r2SCAN+rVV10 predicts that a surface O atom (bonded to Zn and Ga, and to Hf of the adsorbate; 0.5 Å below the adsorbate-free surface's top heavy atom) beside reacted Hf(NEtMe)4 (turned into C12H33HfN4 (with H from the slab, on Ga and O)) on InGaZnO4 (amorphous, 6.9 surface OH per nm²) (surface concentration Γ = 0.43 nm⁻²) (remark: one small patch, and a learned potential made the glass; the surface is metastable, as it has a lower form; other products may be lower) has a bond length d(O-Zn) of 1.87 Å, a bond length d(O-Ga) of 1.94 Å and an oxygen–hafnium bond distance to the adsorbate of 2.09 Å. DFT (r2SCAN) gives a substitutional Sn impurity at the Y site in C-type yttrium sesquioxide (Y site type: 6 × O at mean 2.28 Å, spin polarization 0 μB at q = +1 and 1 μB at q = 0) (remark: one charge is never the lowest (negative U); the host also self-traps holes; such values missed their lab check) an emission FWHM at 0 K for hole capture in charge state 0 of 0.66 eV. rev-vdW-DF2//r2SCAN+rVV10 predicts that the etch step F(g) → F (on the site's neighbour Si), with the surface's Si-Si parted (the first reaction of F• near the Si-Si back bond of (*Ge)(*Si)(*SiF)SiF; Ge in place of one of the site's Si neighbours) on Si(100)-2×1 with the dangling bond of every dimer atom saturated by one F (A_cell = 1.18 nm²) (remark: not checked against measurements) has a reaction energy ΔEr (product relative to isolated reactants) of -3.54 eV. harmonic transition-state theory on r2SCAN+rVV10//rev-vdW-DF2 predicts that CH3CH2I* → CH3CHI* + H* on Ru(0001) precovered with 2.9 tmm nm⁻² (1.02 nm² cell, tmm: trimethylenemethane) (remark: the same calculation in rev-vdW-DF2 missed its lab check on clean surfaces' barriers; further bonds break past the saddle) has a base-10 logarithm of the forward reaction rate constant in s⁻¹ at 200 °C of 0.4, a base-10 logarithm of the forward reaction rate constant in s⁻¹ at 300 °C of 2.3, a base-10 logarithm of the forward reaction rate constant in s⁻¹ at 400 °C of 3.7, a log10 of the reverse rate coefficient in s⁻¹ per surface site at 300 °C, for unit coverages of the reacting species of 3.4 and a log10 of the probability of reaction per impinging gas molecule at 300 °C, provided the layer does not block it of -10.7. LAK ΔSCF on r2SCAN geometries predicts that a Ga atom (neighbours O at 1.81, 1.84 and 1.87 Å; H at 1.57 Å; nearest metal Ga at 2.94 Å; 1.57 Å from the defect) at interstitial H (charge -1; as H on metal; nearest metals Ga at 1.6 Å, Ga at 2.3 Å, Ga at 2.4 Å, Ga at 2.9 Å and In at 3.2 Å) in amorphous indium gallium oxide with an atomic In:Ga ratio of 1:5 (remark: not checked against measurements; a learned potential made the glass; usually not the lowest form at this charge; without the cell's charged background, about 0.2 eV higher per unit of positive charge) has a Ga 2p core-level shift (CLS) from the mean Ga binding energy in the pristine film of -0.41 eV. hybrid DFT (HSE06) gives Cl_i in a-In-Ga-Zn-O (In:Ga:Zn = 4:1:1) (remark: a learned potential made the glass; not checked against measurements; a lower hop is often missed; one hop doesn't show how mobile it is) a std. dev. over sites of the minimum single-hop Cl migration energy, charge state -1 of 0.45 eV. r2SCAN+rVV10 gives the band of the antisymmetric Rh-O stretch of O bonded to C and three Rh (mixed with the skeletal bend at Rh bonded to O and 9 Rh; 2 modes per cell) at the reacting site before the step OMe* → O* + CH3* (earlier: OMe is adsorbed alone) on bare Rh(111) (1.0 nm² cell) (remark: such values missed their lab check in r2SCAN+rVV10) an intensity-weighted centroid of the harmonic frequencies of 331 cm⁻¹ and a harmonic wavenumber with deuterium substituted for hydrogen of 318 cm⁻¹. hybrid DFT (HSE06) gives Ga on Al's site next to interstitial N in wurtzite AlN (P63mc) (in its lowest form at each charge) (remark: not checked against measurements) a ΔEf (q = +3, EF = E_VBM) at a hydrostatic volume change ΔV/V0 = -1.5% of 333 meV, a ΔEf (q = +3, EF = E_VBM) at a hydrostatic volume change ΔV/V0 = +1.5% of -327 meV, a change in defect formation energy at -2% biaxial strain in the (001) plane for charge state +3, with the Fermi level at the VBM of 158 meV, a change in defect formation energy at +2% biaxial strain in the (001) plane for charge state +3, with the Fermi level at the VBM of -201 meV, a formation enthalpy change of the defect in charge state +3 with uniaxial loading along [100] to -1% strain, preferred orientation, Fermi energy at the valence-band edge of 9 meV and a formation enthalpy change of the defect in charge state +3 with uniaxial loading along [100] to +1% strain, preferred orientation, Fermi energy at the valence-band edge of -35 meV. DFT (r2SCAN) predicts that a vacancy of B next to interstitial H in cubic BAs (F-43m) (charge -2, nearly C3v symmetry, local vibrational mode: the only one, mainly a stretch of As-H) (remark: the structure may be metastable in r2SCAN; may depend on the cell's size and k-points; the curve has a second well; the neighbours' giving way would lower it by roughly 1%) has an anharmonic fundamental wavenumber without mode coupling of 1802 cm⁻¹, an anharmonic wavenumber of the first overtone of 3320 cm⁻¹, an anharmonic fundamental frequency with H replaced by D of 1333 cm⁻¹, an anharmonicity-corrected H/D isotopic wavenumber ratio of 1.352 and a relative anharmonic correction to the harmonic frequency of -10.7 %. r2SCAN+rVV10 predicts that Pca2₁ Hf0.5Zr0.5O2 with La on 3.12% and P on 3.12% of the cation sites (zero pressure, one Hf15Zr15LaPO64 SQS) has a crystal density of 8.003 g/cm3 and an effective IR-active phonon frequency of 297 cm⁻¹. ωB97M-V/C-PCM//B3LYP-D4 predicts that Si(OH)3-GeH3 Si-Ge bond oxidation by peracetic acid (PAA) with HF in water, cluster model of SiGe (+3 explicit H2O, [preassociated etchant] = 1 M, stepwise oxidation) (remark: this method missed its lab check) has a ΔGRC relative to isolated reactants (T = 25 °C) of 20.1 kJ mol⁻¹, a Gibbs free energy difference ΔG at 25 °C of transition state 1 (Si-O formation accompanied by H transfer) with respect to the sum of the isolated reactants of 75.8 kJ mol⁻¹, a Gibbs free energy of the intermediate (adduct) relative to the separated reactants at 25 °C of 70.7 kJ mol⁻¹, a Gibbs free energy of TS2 (Ge–O bond formation, Si–Ge and O–O bond cleavage) relative to the separated reactants at 25 °C of 89.2 kJ mol⁻¹ and a product-complex free energy at 25 °C, referenced to the free reactants of -472.5 kJ mol⁻¹. optB88-vdW//rev-vdW-DF2 gives Mo(C6H6)(CO)3 adsorbed on Mo(110) precovered with 11.4 H per nm² (1.75 nm² cell) (remark: the same calculation in rev-vdW-DF2 missed its lab check on clean surfaces; it may split as it lands) a change in adsorption energy relative to the clean surface (positive = weaker binding) of 0.83 eV. HISS predicts that a regular Si-Si bond with added Cl near the interface of SiO2 on Si0.75Ge0.25(001) strained to Si (1.6 Å into the Si0.75Ge0.25 from interface 1) (remark: one site in one model; the passivant doesn't stay bonded at the defect; the defect moves or rebonds away from this site; its depth differs with its charge; the same calculation in HSE06 missed its lab check) has an energy of the +1/0 transition level relative to the valence-band edge of Si0.75Ge0.25 of 0.17 eV and an energy of the 0/-1 transition level relative to the valence-band edge of Si0.75Ge0.25 of 0.78 eV. hybrid DFT (HSE06) predicts that Zn on Ga's site next to interstitial H in zinc-blende GaP (F-43m) (in its lowest form at each charge) (remark: the pair may not be bound; not checked against measurements) has an algebraically smallest eigenvalue of Pij, the elastic dipole tensor, in the -2 charge state with EF at the valence-band edge (positive if the crystal expands) of 0.7 eV, a middle principal elastic dipole moment at charge -2, Fermi level at VBM (sign convention: positive expands the crystal) of 2.4 eV and an elastic dipole tensor, max. principal value (q = -2, EF at VBM, > 0 for expansion) of 2.4 eV. r2SCAN ΔSCF predicts that a Zn atom (neighbours O at 1.89, 1.93, 1.99 and 2.07 Å; nearest metal Zn at 2.82 Å; 2.58 Å from the defect) at interstitial H (charge +1; as a hydroxyl; nearest metals Zn at 2.3 Å, Zn at 2.3 Å, Zn at 2.6 Å, Zn at 2.9 Å and In at 3.0 Å) in amorphous In-Zn oxide (In:Zn = 1:1) (remark: not checked against measurements; a learned potential made the glass; without the cell's charged background, about 0.2 eV higher per unit of positive charge) has a Zn 2p core-level shift (CLS) from the mean Zn binding energy in the pristine film of 0.22 eV. HISS predicts that an S-vacancy–2H complex near the interface of an amorphous HfO2 overlayer on monolayer MoS2 (distance to interface 1 = 1.5 Å, in 1L-MoS2) (remark: one site in one model; its depth differs with its charge; not checked against measurements) has an Eb relative to 2 free H atoms (positive if bound), at fixed charge q = 0 of 6.69 eV and a binding energy (positive if bound) relative to 2 free H atoms (Fermi level at the CBM of monolayer MoS2) of 5.49 eV. DFT (r2SCAN) gives an ordered alloy with Hf on 1 of 8 Ti sites in titanium(III) nitride (#225) (neutral Ti7HfN8 cell of symmetry Fm-3m, in tension along [100], other stresses relaxed) a transverse strain ε⊥ orthogonal to [010] and the load under an applied tensile strain of 13.8% of -2.0 %, a transverse strain ε⊥ orthogonal to [010] and the load under an applied tensile strain of 15% of -2.1 % and a transverse strain ε⊥ orthogonal to [010] and the load under an applied tensile strain of 17.5% of -2.4 %. hybrid DFT (HSE06) gives a single Ni atom adsorbed on free-standing pentagonal PdS2 monolayer (remark: depends on the cell's size; a hybrid suits the metal reservoir poorly; not checked against measurements) a neutral-state formation energy with face-centred cubic nickel as the reference phase of 0.79 eV. ωB97M-V//ωB97X-D3(BJ) gives the reactant complex of the gas-phase abstraction Cu(P(CH3)3)(acac) + OH → Cu(CH3C(O)CHC(CH2)O)(P(CH3)3) + H2O (doublet; acac: acetylacetonate) (remark: not checked against measurements) a relative enthalpy at 298 K (vs. separated reactants) of -191.9 kJ mol⁻¹. ωB97M-V/SMD//B3LYP-D4 gives Si-O bond breaking by HF in the water-solvated Si(CH3)(OH)2-OSiH3 cluster model of a low-permittivity organosilicate (with 2 extra explicit water molecules and 1 M etchant, via an associative route) (remark: this method missed its lab check) an electronic energy of the post-reactive complex measured from the reactants at infinite separation of -48.4 kJ mol⁻¹. HSE06 ΔSCF on r2SCAN+rVV10 geometries gives an F atom (bonded to C, and to Zr of the surface; F-C 1.44 Å, F-surface Zr 2.56 Å; one of 2 alike) of intact adsorbed hexafluorobutadiene on bare monoclinic ZrO2(-111) (coverage 0.75 per nm²) (remark: its lab check passed, but had no case like this; at best metastable, as a reacted form is lower) a F 1s BE (vs. E_vac of the adsorbate-free surface, one-point calibration to experiment) of 691.79 eV. rev-vdW-DF2 predicts that an ordered monolayer of the alkyne C12H5F17 (R-C≡CH → RCC* + ½ H2, R = 1H,1H,2H,2H-perfluorodecyl) on bare Pt(111) (3 molecules per nm², 1 per cell) (remark: this kind of calculation missed its lab check; such tilts were far too large) has a tilt angle of the tails relative to the surface normal of 47 deg. transition-state theory on r2SCAN+rVV10 predicts that the reaction N-H* + Al2Me6 → N-Al2Me5* + CH4 (first ligand exchange) on β-Si3N4(0001) with 6.0 NH2 and 6.0 NH per nm² (1.50 nm² cell) (remark: this method missed its lab check on barriers; a lower path may exist) has a log10 of the first-order rate constant in s⁻¹ for barrier crossing from the adsorbed state at 100 °C of -4.1, a log10 of the first-order rate constant in s⁻¹ for barrier crossing from the adsorbed state at 200 °C of -0.4, a log10 of the first-order rate constant in s⁻¹ for barrier crossing from the adsorbed state at 300 °C of 1.9 and a log10 of the first-order rate constant in s⁻¹ for barrier crossing from the adsorbed state at 400 °C of 3.6. binary-encounter-Bethe (BEB) theory on G0W0 levels//ωB97X-D3(BJ) gives gaseous WO2(NH2)2 (name: diamidodioxotungsten) (remark: not checked against measurements) a total electron-impact ionization cross section at the peak of 13.3 Å² and an incident electron energy at maximum ionization cross section of 84 eV.